Simulation summary

HSE06 run on (101)-oriented Zn₅Ag₄Pd surface in P4/mmm, t_film = 9.1 Å finished: N(E) within ~0.2 eV of EF = 0.242 states/eV per atom
HSE06 run on Bi2Ge3O9 in P63/m, Sc substituting for Bi, 1 in 4 finished: lattice parameter a = 6.927 Å, unit-cell parameter c = 10.11 Å, average distance from the dopant site to its 3 nearest neighbors = 1.962 Å, relative variation of the volume per atom = -2.522 %
MACE-MPA-0 (machine-learned potential) run on Hf3ZrS4Se4 in P2/m, neutral Zr interstitial, 24-atom cell, from the pure elements (remark: doubtful: it includes the strain energy of another functional's geometry) finished: E_form = -1.7 eV
PBEsol run on Fe3Co2Pt in P-3m1, (10-10) surface, 10.5 Å film finished: E_vac − EF = 4.5 eV
r²SCAN+SOC run on LaAg3Zn2 in P6/mmm, neutral La-on-Ag antisite, 36-atom cell finished: N(E) within ~0.4 eV of EF = 0.504 states/eV per atom
r²SCAN+D3(BJ)-ATM run on SrRu2SiP in I4mm, (100) surface, 6.2 Å film finished: surface formation energy = 2.0 J m⁻²
HSE06 run on Zn₂TeS in P4̄m2 (remark: doubtful: it includes the strain energy of another functional's geometry) finished: ZnS–ZnTe mixing energy (F4̄3m endmembers as reference) = 64.47 meV per atom
HSE06 run on (101̄0)-oriented AuV₆ surface in R3̄, t_film = 6.4 Å (remark: doubtful: it includes the strain energy of another functional's geometry) finished: surface formation energy = 2.5 J m⁻²
r²SCAN+SOC run on TaZr₂S₆, neutral point defect V_Zr in a sheet, 27 atoms per supercell (remark: doubtful) finished: N(E) within ~0.4 eV of EF = 0.369 states/eV per atom
BLYP run on (101̄0)-oriented In₃AuSr₃Ge₂ surface in P6̄2m, t_film = 19.6 Å finished: E_vac − EF = 1.9 eV
PBEsol run on (110)-oriented Zn₂Pd₃Nb surface in P4/mmm, t_film = 6.0 Å finished: N(E) within ~0.2 eV of EF = 0.551 states/eV per atom
optB86b-vdW run on (100)-oriented Sn₃Pd₂Mg₈ surface in Cmmm, t_film = 13.0 Å (remark: doubtful: it includes the strain energy of another functional's geometry) finished: surface formation energy = 0.7 J m⁻²
r2SCAN run on Al₃InP₃As in Pmm2, neutral point defect P_In, 32 atoms per supercell finished: average nearest-neighbor outward relaxation at the defect site = -0.086 Å, greatest distance moved by any host atom = 0.125 Å
HSE06 run on AgRb₅Sb₂ in R3̄m, neutral point defect V_Ag, 32 atoms per supercell finished: total spin magnetic moment of the cell = 1 Bohr magnetons, largest on-site spin moment = 0.264 Bohr magnetons
PET-OMat-S (machine-learned potential) run on Mn4FePtNi4 in P4mm (remark: doubtful: it relaxed to a cell whose proportions differ from the given one's by over 8%) finished: polycrystalline shear modulus in the Voigt-Reuss-Hill approximation = 38.06 GPa, Young's modulus (Voigt–Reuss–Hill average) = 105.4 GPa, second-order elastic constant C11 = 181.6 GPa, second-order elastic constant C12 = 121.6 GPa, second-order elastic constant C13 = 151.6 GPa, second-order elastic constant C33 = 158.6 GPa
r2SCAN run on W8Ge2GaSi13 in I4mm, close pair finished: N(E) within ~0.4 eV of EF = 0.191 states/eV per atom
PET-OMAD-S (machine-learned potential) run on WZnF₆ in R3̄, neutral point defect V_Zn, pure-element reservoirs, 32-atom supercell finished: E_form = -1.4 eV
AM05 run on Ti3Pt4Si4 in C2/m, neutral Pt interstitial, 33-atom cell, from the pure elements (remark: doubtful: it includes the strain energy of another functional's geometry) finished: E_form = 0.8 eV
r2SCAN run on CoIrGe₄ in P4/mmm finished: N(E) within ~0.4 eV of EF = 0.407 states/eV per atom
r2SCAN run on IrMgGe in P4/nmm finished: ΔEf = -0.5 eV atom⁻¹
HSE06+D3(BJ) run on Hf₄S₇Se in Cm, two-dimensional crystal, 2-layer finished: E_vac − E_VBM = 6.8 eV
HSE06 run on Al₂In₃NP₄ in Cm, point defect O_P (next to 1 Al and 3 In), 1/12 substitution (remark: doubtful) finished: theoretical maximum gap around the Fermi energy = 0.413 eV
r²SCAN+SOC run on Zn₃Co₂Sc₃ in P31m finished: N(E) within ~0.4 eV of EF = 0.777 states/eV per atom
AM05 run on Bi3Sb3Te8 in C2/m (remark: doubtful: it includes the strain energy of another functional's geometry) finished: ΔEf = -0.1 eV atom⁻¹